Computed values

* gaseous TaBr, name: tantalum monobromide: ωB97M-V//ωB97X-D3(BJ) (remark: not checked against measurements; a ground state's spin is unsure; not a one-electron transition, so may not be a spectrum's first strong band) EA_v 1.12 eV
* gaseous Cu(O2CH), name: (formato)copper: B2GP-PLYP-D3(BJ)//ωB97X-D3(BJ) (remark: not checked against measurements) EA_v 0.89 eV, EA_ad (rearranged anion structure) 1.22 eV, E(neutral) − E(anion) at the rearranged anion geometry 1.61 eV
* gaseous CrO2Cl(NH2), name: amidochlorodioxochromium: CCSD(T)//ωB97X-D3(BJ) (remark: not checked against measurements; a large triples correction) EA_v 1.82 eV, adiabatic electron affinity 2.62 eV, vertical detachment energy of the anion 3.41 eV
* gaseous GeClI, name: chloroiodogermylene: ωB97M-V//ωB97X-D3(BJ) (remark: not checked against measurements; probably a little low, as the bonds to iodine come out too short) EA_v 1.40 eV, vertical detachment energy of the anion 1.82 eV
* gaseous Co(EtCp), name: (ethylcyclopentadienyl)cobalt: PBE0-D3(BJ)//ωB97X-D3(BJ) (remark: not checked against measurements) EA_v 0.75 eV, adiabatic electron affinity 0.80 eV, vertical detachment energy of the anion 0.86 eV
* gaseous OsO4, name: osmium tetroxide: PBE0-D3(BJ)//ωB97X-D3(BJ) (remark: not checked against measurements) EA_v 1.91 eV, adiabatic electron affinity 2.28 eV, vertical detachment energy of the anion 2.69 eV
* gaseous Ru(OMe)2, name: dimethoxoruthenium: CCSD(T)//ωB97X-D3(BJ) (remark: not checked against measurements) EA_v 1.42 eV, adiabatic electron affinity 1.56 eV, vertical detachment energy of the anion 1.68 eV
* gaseous IrF3(OH), name: trifluoro(hydroxo)iridium: CCSD(T)//ωB97X-D3(BJ) (remark: not checked against measurements) EA_v 3.58 eV, adiabatic electron affinity 3.90 eV, vertical detachment energy of the anion 4.22 eV
* gaseous BH(AsH3), name: (arsine)hydridoboron: CCSD(T)//ωB97X-D3(BJ) (remark: not checked against measurements; a ground state's spin is unsure; a species has a lower, rearranged form; spin-contaminated; the neutral has a lower form) EA_v 0.23 eV
* gaseous MoCl3I, name: trichloroiodomolybdenum: r2SCAN-D4//ωB97X-D3(BJ) (remark: not checked against measurements; probably a little low, as the bonds to iodine come out too short) EA_v 1.85 eV, vertical detachment energy of the anion 3.14 eV
* gaseous PtI4, name: platinum tetraiodide: r2SCAN-D4//ωB97X-D3(BJ) (remark: not checked against measurements; probably a little low, as the bonds to iodine come out too short) EA_v 3.72 eV, vertical detachment energy of the anion 3.92 eV
* gaseous Ni(O2CH)2, name: bis(formato)nickel: B2GP-PLYP-D3(BJ)//ωB97X-D3(BJ) (remark: not checked against measurements; a ground state's spin is unsure) EA_v 1.54 eV, adiabatic electron affinity 2.34 eV
* gaseous Br2, name: bromine: B2GP-PLYP-D3(BJ)//ωB97X-D3(BJ) (remark: not checked against measurements) EA_v 1.34 eV, adiabatic electron affinity 2.63 eV, vertical detachment energy of the anion 3.89 eV
* gaseous HfCl3I, name: trichloroiodohafnium: B2GP-PLYP-D3(BJ)//ωB97X-D3(BJ) (remark: not checked against measurements; probably a little low, as the bonds to iodine come out too short) EA_v 0.67 eV, vertical detachment energy of the anion 2.10 eV
* gaseous MoOI2, name: diiodooxomolybdenum: r2SCAN-D4//ωB97X-D3(BJ) (remark: not checked against measurements; probably a little low, as the bonds to iodine come out too short) EA_v 1.96 eV, vertical detachment energy of the anion 2.08 eV
* gaseous Mo(EtCp)2, name: bis(ethylcyclopentadienyl)molybdenum: ωB97M-V//ωB97X-D3(BJ) (remark: not checked against measurements) EA_v 0.32 eV, adiabatic electron affinity 0.47 eV, vertical detachment energy of the anion 0.60 eV
* gaseous MoOCl(NMe2), name: chloro(dimethylamido)oxomolybdenum: B2GP-PLYP-D3(BJ)//ωB97X-D3(BJ) (remark: not checked against measurements; a ground state's spin is unsure) EA_v 1.10 eV, adiabatic electron affinity 1.32 eV
* gaseous Mn(CO)5, name: pentacarbonylmanganese: PBE0-D3(BJ)//ωB97X-D3(BJ) (remark: not checked against measurements; the double hybrid and the other functionals disagree) EA_v 1.94 eV, adiabatic electron affinity 2.50 eV, vertical detachment energy of the anion 3.12 eV
* gaseous AlI, name: aluminium monoiodide: PBE0-D3(BJ)//ωB97X-D3(BJ) (remark: not checked against measurements) EA_v 0.43 eV, adiabatic electron affinity 0.59 eV, vertical detachment energy of the anion 0.63 eV
* gaseous AlF2Cl, name: chlorodifluoroaluminium: CCSD(T)//ωB97X-D3(BJ) (remark: not checked against measurements) EA_v 0.13 eV, adiabatic electron affinity 1.08 eV, vertical detachment energy of the anion 2.33 eV
* gaseous MnBr(CO)5, name: bromopentacarbonylmanganese: B2GP-PLYP-D3(BJ)//ωB97X-D3(BJ) (remark: not checked against measurements; the double hybrid and the other functionals disagree; spin-contaminated) EA_v -0.35 eV
* gaseous RuO3F, name: fluorotrioxoruthenium: PBE0-D3(BJ)//ωB97X-D3(BJ) (remark: not checked against measurements) EA_v 3.06 eV, adiabatic electron affinity 3.54 eV
* gaseous MoBr, name: molybdenum monobromide: PBE0-D3(BJ)//ωB97X-D3(BJ) (remark: not checked against measurements) EA_v 1.10 eV, adiabatic electron affinity 1.26 eV, vertical detachment energy of the anion 1.43 eV
* gaseous VO(NH2)2, name: diamidooxovanadium: CCSD(T)//ωB97X-D3(BJ) (remark: not checked against measurements) EA_v 0.36 eV, adiabatic electron affinity 0.71 eV, vertical detachment energy of the anion 1.42 eV
* gaseous Mo(C6H6)(CO), name: (benzene)(carbonyl)molybdenum: B2GP-PLYP-D3(BJ)//ωB97X-D3(BJ) (remark: not checked against measurements; an electronic state is unsure) EA_v 0.58 eV
* gaseous InI2, name: indium diiodide: PBE0-D3(BJ)//ωB97X-D3(BJ) (remark: not checked against measurements; probably a little low, as the bonds to iodine come out too short) EA_v 2.51 eV, vertical detachment energy of the anion 3.34 eV
* gaseous WCl5(OiPr), name: pentachloro(isopropoxo)tungsten: ωB97M-V//ωB97X-D3(BJ) (remark: not checked against measurements; far from the other functionals) EA_v 3.71 eV, adiabatic electron affinity 3.99 eV, vertical detachment energy of the anion 4.17 eV
* gaseous Co(SiCl3)(CO)3, name: tricarbonyl(trichlorosilyl)cobalt: r2SCAN-D4//ωB97X-D3(BJ) (remark: not checked against measurements) EA_v 1.31 eV
* gaseous MnI(CO)4, name: tetracarbonyliodomanganese: r2SCAN-D4//ωB97X-D3(BJ) (remark: not checked against measurements; probably a little low, as the bonds to iodine come out too short) EA_v 2.34 eV, vertical detachment energy of the anion 2.83 eV
* gaseous OsI, name: osmium monoiodide: CCSD(T)//ωB97X-D3(BJ) (remark: not checked against measurements; includes a large, rough spin-orbit shift; not a one-electron transition, so may not be a spectrum's first strong band; probably a little low, as the bonds to iodine come out too short) EA_v 1.82 eV, vertical detachment energy of the anion 2.14 eV
* gaseous IO2, name: iodine dioxide: ωB97M-V//ωB97X-D3(BJ) (remark: not checked against measurements) EA_v 2.43 eV, adiabatic electron affinity 2.63 eV, vertical detachment energy of the anion 2.72 eV
* gaseous SnF4(OH2), name: aquatetrafluorotin: ωB97M-V//ωB97X-D3(BJ) (remark: not checked against measurements) EA_v 0.70 eV, adiabatic electron affinity for forming the anion as weakly bound fragments 2.24 eV, vertical detachment energy of the anion (weakly bound fragments) 4.53 eV